Calculations on cubic ScWTcOs (F-43m) with phonons alone in PBEsol, at 300 K, with spin-orbit coupling yield a phonon contribution to the electrical resistivity at 300 K, including spin-orbit effects of 9.89 μΩ cm and an electron mean free path λ at 300 K (with SOC) of 39.6 nm.

Calculations on hexagonal LiIr (P-6m2) with phonons alone in PBEsol, at 300 K, with spin-orbit coupling yield a phonon contribution to the electrical resistivity at 300 K, including spin-orbit effects of 15.33 μΩ cm and an electron mean free path λ at 300 K (with SOC) of 7.2 nm.